Computed values

Sr<sub>2</sub>ZnSbN (P2<sub>1</sub>/m), hole carriers by r2SCAN with spin–orbit coupling (remark: The undoped crystal's own electrons and holes change the coefficient by 10 μV/K or more up to 10¹⁹ per cm³ at 900 K, and the second set's often at heavier doping and lower temperature too. Those values hang on the gap, and on giving electrons and holes the same relaxation time. r2SCAN usually makes a gap too narrow. HSE06 gives these bands a gap of 1.00 eV) => Seebeck coefficient (1e+18 cm⁻³ doping, 600 K) 492 uV/K, Seebeck coefficient (1e+19 cm⁻³ doping, 600 K) 305 uV/K, Seebeck coefficient (1e+20 cm⁻³ doping, 600 K) 138 uV/K
CuBS2 (I-42d), electrons by r2SCAN with spin–orbit coupling => Seebeck coefficient (1e+18 cm⁻³ doping, 600 K) -505 uV/K, Seebeck coefficient (1e+19 cm⁻³ doping, 600 K) -312 uV/K, Seebeck coefficient (1e+20 cm⁻³ doping, 600 K) -159 uV/K, Seebeck coefficient (1e+21 cm⁻³ doping, 600 K) -78 uV/K
YBr3 (R-3), holes by r2SCAN with spin–orbit coupling => Seebeck coefficient (1e+18 cm⁻³ doping, 600 K) 661 uV/K, Seebeck coefficient (1e+19 cm⁻³ doping, 600 K) 464 uV/K, Seebeck coefficient (1e+20 cm⁻³ doping, 600 K) 271 uV/K, Seebeck coefficient (1e+21 cm⁻³ doping, 600 K) 113 uV/K
B1 zinc selenide, electron carriers by HSE06 with spin–orbit coupling => Seebeck coefficient (1e+18 cm⁻³ doping, 600 K) 47 uV/K, Seebeck coefficient (1e+19 cm⁻³ doping, 600 K) 45 uV/K, Seebeck coefficient (1e+20 cm⁻³ doping, 600 K) 24 uV/K